Computed values

Q: What does MACE-MPA-0 (machine-learned potential) give for Ti6Co5Pd in Immm?
A: The min. optical phonon freq. at Γ (imag. as negative) is 58.28 cm^-1.

Task: estimate the GGA-PBEsol result for InAl₂Sb₃ in Imm2, No. 44 (shear strain of +1.5% between the [010] and [100] directions).
Answer: min. optical phonon freq. at Γ (imag. as negative) 48.28 cm^-1

Q: What does r²SCAN give for EuAgAl₃ in I4mm, No. 107?
A: The min. optical phonon freq. at Γ (imag. as negative) is 87.17 cm^-1.

Q: What does PET-OMat-S (machine-learned potential) give for PdBiSn in R3m, No. 160?
A: The min. optical phonon freq. at Γ (imag. as negative) is 57.88 cm^-1.

Task: estimate the PET-MAD-S 1.6 (machine-learned potential) result for Cs2HfF4Br2 in C2/m (remark: doubtful: it relaxed to a cell whose proportions differ from the given one's by over 8%).
Answer: min. optical phonon freq. at Γ (imag. as negative) 24.77 cm^-1

Task: estimate the SevenNet-0 (machine-learned potential) result for InTlCl₆ in R3̄, No. 148.
Answer: min. optical phonon freq. at Γ (imag. as negative) 56.84 cm^-1

Q: What does MACE-MPA-0 (machine-learned potential) give for ZrRuFeGe in F4̄3m, No. 216?
A: The min. optical phonon freq. at Γ (imag. as negative) is 185.5 cm^-1.

Q: What does SevenNet-0 (machine-learned potential) give for Ir2P5O12 in C2/m?
A: The min. optical phonon freq. at Γ (imag. as negative) is -217.3 cm^-1.